Calculated properties

H2 adsorbed on Al-terminated RuAl(100) precovered with 20.5 H per nm², 1.07 nm² cell | optB88-vdW//rev-vdW-DF2 (remark: the same calculation in rev-vdW-DF2 missed its lab check on clean surfaces) | adsorption energy E_ads (negative = bound) -0.36 eV | change in adsorption energy relative to the clean surface (positive = weaker binding) -0.30 eV
MoCl5 adsorbed on Mo(321) already carrying 10.8 NH adsorbates per square nanometre, 1.11 nm² cell | r2SCAN+rVV10//rev-vdW-DF2 (remark: the same calculation in rev-vdW-DF2 missed its lab check on clean surfaces; the layer rearranges into a higher form than its reference, and a lower one may exist) | adsorption energy E_ads (negative = bound) -4.28 eV
Al(dmap)I2 adsorbed on Al/Cu-terminated η2-CuAl(001) (axes b < c < a), dmap: 1-dimethylamino-2-propoxide | rev-vdW-DF2 (remark: this method missed its lab check; some starts fell apart, so it may be short-lived) | adsorption energy E_ads (negative = bound) -2.41 eV | formation energy relative to Al(s), CH4(g), H2O(g), NH3(g), HI(g) and H2(g) -1.63 eV
Al(N(CH3)2)Cl2 adsorbed on Al/Cu-terminated θ-CuAl2(101) | RPBE//rev-vdW-DF2 (remark: the same calculation in rev-vdW-DF2 missed its lab check) | adsorption energy E_ads (negative = bound) -0.95 eV | formation energy w.r.t. Al(s) + CH4(g) + NH3(g) + HCl(g) + H2(g) -0.93 eV
SF6 adsorbed on fluorinated bixbyite In2O3(111), with 3.4 bridging F per nm², coverage 0.56 per nm², intact | RPBE-D3//r2SCAN+rVV10 (remark: not checked against measurements) | adsorption energy (negative if bound) -0.27 eV
ZrCl4/m-WO3(001) (clean surface), coverage 0.92 per nm², intact | r2SCAN+rVV10 (remark: not checked against measurements) | adsorption energy (negative if bound) -1.61 eV
SiH3Cl adsorbed on Si-terminated Mo3Si(110) precovered with 17.0 O per nm², 1.35 nm² cell | r2SCAN+rVV10//rev-vdW-DF2 (remark: the same calculation in rev-vdW-DF2 missed its lab check on clean surfaces; the surface itself rearranges; the layer rearranges into a lower form than its reference; it may split as it lands; the search may have missed a lower arrangement of the layer; may include a further rebuilding of the surface) | adsorption energy E_ads (negative = bound) -0.38 eV
TaBr5 adsorbed on Si-terminated TaSi2(10-12) precovered with 6.5 I per nm², 1.53 nm² cell | optB88-vdW//rev-vdW-DF2 (remark: the same calculation in rev-vdW-DF2 missed its lab check on clean surfaces; the surface itself rearranges; an adsorbed state may be short-lived; the search may have missed a lower arrangement of the layer) | adsorption energy E_ads (negative = bound) -0.76 eV